Q: What does DFT-r2SCAN give for the Mn-Cu-Ga compound Mn6Cu3Ga (C2)?
A: The E_form is -0.07 eV/atom.

Task: estimate the r²SCAN+rVV10 result for the lutetium nickel gallium sulfide LuNiGa2S5 (Pc).
Answer: E_form -1.11 eV/atom

Q: What does r²SCAN+U give for Cu8Fe2O7 (C2)?
A: The E_form is -0.83 eV/atom.

Q: What does DFT-r2SCAN give for NbF3 (niobium(III) fluoride) (Cmmm)?
A: The E_form is -3.05 eV/atom.

Task: estimate the r²SCAN+rVV10 result for CuHgPCl (P2_1/c).
Answer: E_form -0.30 eV/atom

Task: estimate the DFT-r2SCAN result for Sc4Mn2CH (Fd-3m).
Answer: E_form -0.21 eV/atom

Q: What does DFT-r2SCAN give for Ni9Sn (P4/m)?
A: The E_form is 0.00 eV/atom.

Q: What does r²SCAN+rVV10 give for CdZn2TeSe2 (Imm2)?
A: The E_form is -0.68 eV/atom.

Task: estimate the DFT-r2SCAN result for Fe3O2F4 (P4_2/mnm).
Answer: E_form -2.19 eV/atom

Task: estimate the DFT-r2SCAN result for the hafnium titanium boride HfTiB4 (P6/mmm).
Answer: E_form -1.08 eV/atom

Q: What does DFT-r2SCAN give for Sr2V5O9 (P4/mmm)?
A: The E_form is -2.75 eV/atom.

Q: What does r²SCAN+U give for the strontium titanium fluoride Sr2TiF6 (Cmcm)?
A: The E_form is -3.92 eV/atom.

Task: estimate the DFT-r2SCAN result for the magnesium tin boride Mg4SnB2 (Cm).
Answer: E_form -0.14 eV/atom

Q: What does DFT-r2SCAN give for MgFeCu2 (P-1)?
A: The E_form is -0.04 eV/atom.

Task: estimate the DFT-r2SCAN result for ZnIn2SiN4 (I-4).
Answer: E_form -0.48 eV/atom

Task: estimate the DFT-r2SCAN result for the barium tin oxide BaSn2O5 (C2/c).
Answer: E_form -2.12 eV/atom

Q: What does r²SCAN+rVV10 give for the magnesium manganese rhodium phosphide MgMn2Rh2P4 (P2_1/m)?
A: The E_form is -0.62 eV/atom.

Q: What does DFT-r2SCAN give for ScBeCF (P63mc)?
A: The E_form is -1.67 eV/atom.

Q: What does DFT-r2SCAN give for GeSi2O2 (P1)?
A: The E_form is -1.75 eV/atom.

Q: What does DFT-r2SCAN give for the tantalum beryllium carbide Ta2BeC (P6_3/mmc)?
A: The E_form is -0.34 eV/atom.

Q: What does DFT-r2SCAN give for the Fe-Pd-Be compound FePd7Be8 (Fd-3m)?
A: The E_form is -0.49 eV/atom.

Task: estimate the DFT-r2SCAN result for CaMnFeHfO6 (P21).
Answer: E_form -2.73 eV/atom

Task: estimate the r²SCAN+rVV10 result for GaReI6 (P-1).
Answer: E_form -0.27 eV/atom

Task: estimate the DFT-r2SCAN result for the europium dysprosium silicide Eu3Dy2Si3 (Pnma).
Answer: E_form -0.58 eV/atom

Task: estimate the DFT-r2SCAN result for Ca3Ni4 (P-6m2).
Answer: E_form -0.03 eV/atom

Q: What does DFT-r2SCAN give for BaGeO2 (P-1)?
A: The E_form is -2.30 eV/atom.

Task: estimate the r²SCAN+rVV10 result for Zn2(CO3)S (Pccn).
Answer: E_form -1.36 eV/atom

Q: What does r²SCAN+U give for the calcium nickel scandium oxide CaNiScO4 (P2_1/c)?
A: The E_form is -2.67 eV/atom.

Task: estimate the DFT-r2SCAN result for the La-Co-Al compound LaCoAl4 (Pmma).
Answer: E_form -0.50 eV/atom

Task: estimate the DFT-r2SCAN result for the Mg-Mn-Pd compound MgMnPd2 (Pmma).
Answer: E_form -0.52 eV/atom

Task: estimate the DFT-r2SCAN result for Ag4RuO5 (C2/c).
Answer: E_form -0.47 eV/atom

Q: What does r²SCAN+rVV10 give for RbKS2 (P-62m)?
A: The E_form is -1.11 eV/atom.